NiPt2Fe (No. 156); EAM (force field); Voigt–Reuss–Hill shear modulus: 53.79 GPa; isotropic Young's modulus in the Voigt–Reuss–Hill (VRH) scheme: 148.0 GPa; C11: 282.7 GPa; C12: 191.8 GPa; C13: 141.8 GPa; C33: 272.5 GPa